Simulation summary

Compound, System, Functional, Remark, Result
polar orthorhombic Hf0.5Zr0.5O2 (space group 29) with cation-site Y at 6.25% and compensating O vacancies on 1.56% of the O sublattice, "(111) film, biaxial strain ε = +3%, one Hf15Zr15Y2O63 quasirandom cell, lowest-lying unconstrained +P to −P path found, 32 f.u.", r2SCAN, not checked against measurements, polarization switching barrier 2.2 meV per formula unit
polar orthorhombic (Pca21) ZrO2 with Mg on 3.12% of the cation sites and compensating vacancies on 1.56% of the O sites, "(001) film at -2% biaxial strain, one quasi-random Zr31MgO63 cell, uniform polarization reversal with oxygen crossing the cation planes, through Pbcm", r2SCAN, not checked against measurements, "polarization switching barrier 125.1 meV per formula unit; energy of the polarization-reversed state with respect to the starting state, for a fixed dopant arrangement 0.0 meV per formula unit; spontaneous polarization P_s (half the switched charge along c) 64.7 μC/cm²"
wurtzite AlN doped with 16.7% Lu on the cation sites, "Al40Lu8N48 SQS (one configuration), (0001) film strained biaxially by -1%, homogeneous +P to -P or reverse switching through the layered hexagonal structure", HSE06 on r2SCAN+rVV10 geometries, not checked against measurements, polarization switching barrier 460.2 meV per formula unit
Pca2₁ Hf0.5Zr0.5O2 with 6.25% Ti on the cation sites, "(111) epitaxial film, biaxial strain of -2%, alloy modelled by one Hf15Zr15Ti2O64 SQS, spatially uniform switching where the spacer layers turn polar and the polar layers turn into spacers", r2SCAN, not checked against measurements, "polarization switching barrier 41.7 meV per formula unit; energy of the polarization-reversed state with respect to the starting state, for a fixed dopant arrangement -0.2 meV per formula unit; spontaneous polarization P_s (half the switched charge along c) 56.4 μC/cm²"